DFT results

[HSE06 + spin-orbit coupling] BiP₃O₉ (space group C222₁, no. 20), positive charge carriers (holes): Seebeck coefficient (1e+18 cm⁻³ doping, 900 K) = 806 uV/K, Seebeck coefficient (1e+19 cm⁻³ doping, 900 K) = 608 uV/K, Seebeck coefficient (1e+20 cm⁻³ doping, 900 K) = 409 uV/K, Seebeck coefficient (1e+21 cm⁻³ doping, 900 K) = 209 uV/K
[r²SCAN+U] Bi2Fe4O9 (space group Pbam): net magnetic moment μ = 0.00 μB/atom
[DFT (r2SCAN)] MnGa₂AlS₆ (space group C2/c, no. 15), absolute temperature 300 K: median free path of the heat carriers = 120 nm, median speed of heat-carrying phonons = 3.5 km s⁻¹, median relaxation time τ of the heat carriers = 26 ps
[r²SCAN + spin-orbit coupling] Cu₂O (space group Imma, no. 74), n-type conduction (remark: The undoped crystal's own electrons and holes change the coefficient by 10 μV/K or more up to 10¹⁸ per cm³ at 300 K, up to 10¹⁹ at 600 K and up to 10¹⁹ at 900 K, and the second set's often at heavier doping and lower temperature too. Those values hang on the overlap, and on giving electrons and holes the same relaxation time. r2SCAN can close a real gap. HSE06 gives these bands a gap of 0.80 eV): Seebeck coefficient (1e+18 cm⁻³ doping, 900 K) = -65 uV/K, Seebeck coefficient (1e+19 cm⁻³ doping, 900 K) = -67 uV/K, Seebeck coefficient (1e+20 cm⁻³ doping, 900 K) = -60 uV/K
[r²SCAN+rVV10] BaMgAs₂ (space group Fmm2, no. 42) (remark: has imaginary modes; without LO-TO splitting): highest optical phonon frequency at Γ = 333 cm⁻¹
[DFT (r2SCAN)] B2AsP (space group P-4m2): phonon contribution to the Helmholtz free energy (T = 50 K) = 92 meV per atom, phonon contribution to the Helmholtz free energy (T = 100 K) = 91 meV per atom, phonon contribution to the Helmholtz free energy (T = 200 K) = 87 meV per atom, phonon contribution to the Helmholtz free energy (T = 298 K) = 77 meV per atom, phonon contribution to the Helmholtz free energy (T = 600 K) = 15 meV per atom, phonon contribution to the Helmholtz free energy (T = 1000 K) = -118 meV per atom
[HSE06 + spin-orbit coupling] MgSnTe₂ (space group R3̄m, no. 166): intrinsic a-axis conductivity normalised by the relaxation time τ at 300 K = 1.7 ×10¹⁸ per Ω m s, intrinsic a-axis conductivity normalised by the relaxation time τ at 600 K = 4.0 ×10¹⁸ per Ω m s, intrinsic a-axis conductivity normalised by the relaxation time τ at 900 K = 7.1 ×10¹⁸ per Ω m s, intrinsic c-axis conductivity normalised by the relaxation time τ at 300 K = 2.2 ×10¹⁸ per Ω m s, intrinsic c-axis conductivity normalised by the relaxation time τ at 600 K = 4.9 ×10¹⁸ per Ω m s, intrinsic c-axis conductivity normalised by the relaxation time τ at 900 K = 8.7 ×10¹⁸ per Ω m s
[DFT (r2SCAN)] In₂TiO₅ (space group Cmcm, no. 63): maximum polar-mode LO frequency ωLO = 822 cm⁻¹
[DFT (r2SCAN)] aluminate sodalite Sr₄Al₆O₁₂Se (remark: signs depend on the cell's orientation): ionic part of the EO coefficient r41 = 0.59 pm/V
[r²SCAN+U] PbNiF6 (space group R-3): isochoric specific heat capacity (298 K) = 0.448 J/(g K)
[DFT (r2SCAN)] HfTiO₄ (space group P1̄, no. 2): strongest IR peak position = 481 cm⁻¹, integrated molar absorption coefficient of the strongest IR band = 1409 km/mol, summed IR intensity ΣI_IR = 8433 km/mol, maximum polar-mode LO frequency ωLO = 831 cm⁻¹
[r²SCAN+rVV10] NiN₂Se₂ (space group C2/m, no. 12): mean on-site interatomic force constant (IFC) for Ni = 238 N/m, mean on-site interatomic force constant (IFC) for N = 795 N/m, mean on-site interatomic force constant (IFC) for Se = 131 N/m
[r²SCAN and HSE06] Ca₃IrO₆ (space group R3̄, no. 148): maximum polar-mode LO frequency ωLO = 722 cm⁻¹
[DFT (r2SCAN)] BeZnSi2As4 (space group I-4), at 300 K: lattice thermal conductivity (κl) along [100] = 40 W/(m·K), b-axis lattice thermal conductivity = 40 W/(m·K), phonon thermal conductivity parallel to c = 36 W/(m·K)
[DFT (r2SCAN)] SrHfGe₂O₇ (space group C2, no. 5) (remark: signs depend on the cell's orientation): Pockels coefficient r63 = 0.36 pm/V, Pockels coefficient r12 = -0.32 pm/V
[HSE06 + spin-orbit coupling] RhAs₂ (space group P2₁/c, no. 14), n-type conduction: Seebeck coefficient (1e+18 cm⁻³ doping, 900 K) = 72 uV/K, Seebeck coefficient (1e+19 cm⁻³ doping, 900 K) = -367 uV/K, Seebeck coefficient (1e+20 cm⁻³ doping, 900 K) = -379 uV/K, Seebeck coefficient (1e+21 cm⁻³ doping, 900 K) = -190 uV/K